tetragonal CeAl$_{4}$ in I4/mmm / r2SCAN / wavelength (dip in reflectance) 650 nm / reflectance (dip in reflectance) 56 %
monoclinic ZrRh$_{2}$ in C2/m / r2SCAN / formation energy -0.77 eV per atom
orthorhombic KLiCrO$_{4}$ in Pna2$_{1}$ / HSE06 / calculated least direct gap 4.29 eV / calculated band gap with spin-orbit coupling 4.29 eV
monoclinic Ca$_{2}$La$_{2}$RhPt$_{2}$ in C2/m / r2SCAN / mean Bader charge (Ca) 1.31 e / mean Bader charge (La) 1.39 e / mean Bader charge (Rh) -1.86 e / mean Bader charge (Pt) -1.77 e
tetragonal Ir$_{4}$Pt in I4/m / r2SCAN / elastic constant (C16) -33.2 GPa
orthorhombic Nb$_{3}$Mn in Cmcm / r2SCAN / mean Bader basin volume (Nb) 17.3 Å³ / mean Bader basin volume (Mn) 15.4 Å³
tetragonal ordered HfTa$_{0.5}$Nb$_{2.5}$ in I4/mmm / r2SCAN / field gradient Vzz (Hf) -2.49 ×10²¹ V/m² / field gradient's asymmetry (Hf) 0.00 / quadrupole coupling size (Hf) 203 MHz / highest NQR line (Hf) 43.4 MHz / field gradient Vzz (Ta) 7.87 ×10²¹ V/m² / field gradient's asymmetry (Ta) 0.00
monoclinic Na$_{2}$CeHfSe$_{4}$ in P2/m / HSE06 / calculated band gap 0.00 eV